Calculated properties

Compound; Space group; Case; Functional; Work function Φ [eV]
Th3In; Pm-3m; (221) surface; r2SCAN+rVV10; 3.45
Sc2MgZn3; #164; (10-13) face; DFT (r2SCAN); 3.72
Y3Ni2Ge3; Cmcm; (041) surface, no spin; DFT (r2SCAN); 3.14
Ti3Si; #86; (120) face; DFT-PBEsol; 3.99
HfVGe; #139; (112) face; DFT (r2SCAN); 4.33
Nb8Ru; Fmmm; (101) surface; r2SCAN+rVV10; 3.99
Sr2Y3Te6; #12; (010) face; r2SCAN+rVV10; 3.56
Zr2Be2Tl; #65; (061) face; DFT (r2SCAN); 4.04